Computed values

With PBEsol, we obtain for orthorhombic PbSnTeS [Pmmm] a formation energy of -0.33 eV/atom. Calculations on Al3GaO4 [C2] with LDA (remark: doubtful: it includes the strain energy of another functional's geometry) yield a formation energy of -2.45 eV/atom. With r2SCAN+SOC, we obtain for tetragonal NbRh8 [I4/mmm] a formation energy of -0.24 eV/atom. With PBEsol, we obtain for orthorhombic Hf2ZrCoNi2Al3 [Amm2] a formation energy of -0.62 eV/atom. With r2SCAN+D3(BJ), we obtain for Ta2NbVS10 [Pm] a formation energy of -0.84 eV/atom. With r2SCAN, we obtain for orthorhombic La2In [Pnma] (remark: doubtful: it includes the strain energy of another functional's geometry) a formation energy of -0.48 eV/atom. Calculations on orthorhombic TaW3 [Immm] with LDA (remark: doubtful: it includes the strain energy of another functional's geometry) yield a formation energy of -0.09 eV/atom. With r2SCAN, we obtain for orthorhombic La2AlSi [Amm2] a formation energy of -0.66 eV/atom. With rSCAN, we obtain for tetragonal FeIn3 [P4_2/mnm] (remark: doubtful: it includes the strain energy of another functional's geometry) a formation energy of 0.14 eV/atom. Calculations on monoclinic InAlGa4PAs5 [Cm] with PBEsol yield a formation energy of -0.32 eV/atom. Calculations on monoclinic LaY5As6 [C2/m] with BEEF-vdW (remark: doubtful: it includes the strain energy of another functional's geometry) yield a formation energy of -1.53 eV/atom. With PBEsol, we obtain for tetragonal CrRu2Zn [P4/mmm] a formation energy of 0.02 eV/atom. With PBEsol, we obtain for monoclinic CuGeO3 [P2_1/c] a formation energy of -1.18 eV/atom. Calculations on Y2Rh2Au [P4/mbm] with MACE-MPA-0 (machine-learned potential) yield a formation energy of -0.78 eV/atom. With r2SCAN+rVV10, we obtain for an atomically thin sheet of rhombohedral CoCl3 [R-3] (1 ML) a formation energy of -0.88 eV/atom. Calculations on orthorhombic Y4AsP2Sb [Cmmm] with HSE06 (remark: doubtful: it includes the strain energy of another functional's geometry) yield a formation energy of -1.67 eV/atom. Calculations on Sn2Ge3C [Imm2] with LDA yield a formation energy of 0.45 eV/atom. With PBEsol, we obtain for monoclinic Ge2SnSiC6 [Cm] a formation energy of 0.76 eV/atom. Calculations on tetragonal K5AuO2Te [P4/mmm] with PBEsol yield a formation energy of -1.07 eV/atom. Calculations on triclinic Bi4Ta2O11 [P-1] with PBEsol yield a formation energy of -2.00 eV/atom. Calculations on triclinic W6Mo3Cr3C7N5 [P1] with PBEsol yield a formation energy of -0.28 eV/atom. With PBEsol, we obtain for tetragonal MgZrRh [P4/nmm] a formation energy of -0.52 eV/atom. Calculations on monoclinic Cd2ZnWO6 [P2_1/c] with PBEsol yield a formation energy of -1.60 eV/atom. Calculations on tetragonal TlAlPo2 [I4/mcm] with r2SCAN yield a formation energy of -0.37 eV/atom. With WC, we obtain for hexagonal Ti4AuInC2 [P-6m2] (remark: doubtful: it includes the strain energy of another functional's geometry) a formation energy of -0.75 eV/atom. Calculations on In5GaP6 [C2] with MS0 (remark: doubtful: it includes the strain energy of another functional's geometry) yield a formation energy of -0.27 eV/atom. Calculations on HfGeSi2O8 [Cmm2] with PBEsol yield a formation energy of -2.58 eV/atom. Calculations on monoclinic SrGe2I3Br3 [Cm] with r2SCAN+rVV10 yield a formation energy of -1.22 eV/atom. With PBEsol, we obtain for rhombohedral Sc3InSi4O14 [R-3m] a formation energy of -3.01 eV/atom. Calculations on orthorhombic Ta2Mo4RuIr [Pmmm] with vdW-DF3-opt1 yield a formation energy of -0.13 eV/atom. With PET-MAD-S 1.6 (machine-learned potential), we obtain for BaAuZnIn [R3m] a formation energy of -0.53 eV/atom. Calculations on orthorhombic CoNiSi [Pnma] with vdW-DF-C09 yield a formation energy of -0.55 eV/atom.